First-principles data

| Formula | Case | Functional | Remark | Standard deviation of per-atom O 1s binding-energy shifts in the initial-state approximation [eV] | Minimum initial-state O 1s binding energy shift relative to the mean [eV] | Maximum initial-state O 1s binding-energy shift relative to the mean over these atoms [eV] |
|---|---|---|---|---|---|---|
| amorphous InGaZnO_x (In/Ga/Zn molar ratio 1/4/1) | 102 O atoms, defect-free quenched configuration #6 | r2SCAN meta-GGA | not checked against measurements; a learned potential made the glass | 0.37 | -1.10 | 0.88 |